DFT results

## BaLaPdS3 (#63)
r2SCAN+rVV10 results
optical absorption per unit volume of a small spherical particle in water between 400 and 700 nm: 3.6 μm²/μm³
optical absorption per unit volume of a small spherical particle in water between 700 and 1350 nm: 8.8 μm²/μm³

## Y2FeNiAl4 (#38)
r²SCAN results
Al 3p electron count per atom (filled states): 2.3
aluminum 3p band centre (filled states only, Fermi level at zero): -2.74 eV

## La2MnN3 (#71)
r2SCAN shifted to the HSE06 gap results
refractive index at 589 nm for light polarized along a: 2.86
refractive index for 589 nm light polarised parallel to the b-axis: 3.26
n (E ∥ c, λ = 589 nm): 2.65

## Sr3SnN (#65)
r2SCAN+rVV10 results
Sn 5s electron count per atom (filled states): 1.7
tin 5s band centre (filled states only, Fermi level at zero): -6.90 eV
Sn 5p electron count per atom (filled states): 3.9
tin 5p band centre (filled states only, Fermi level at zero): -1.49 eV
N 2p electron count per atom (filled states): 4.8
nitrogen 2p band centre (filled states only, Fermi level at zero): -1.61 eV